DFT results

| Compound | Space group | Theory | Density of states within about 0.4 eV of the Fermi level [states/eV per atom] |
|---|---|---|---|
| HfZr3Ti2Ni2 | I4mm | MS1 | 1.059 |